Calculated properties

1. orthorhombic Ti6Co5Zn [Immm]: r2SCAN meta-GGA mean Bader charge (Ti) 1.30 e, mean Bader charge (Co) -1.35 e, mean Bader charge (Zn) -1.00 e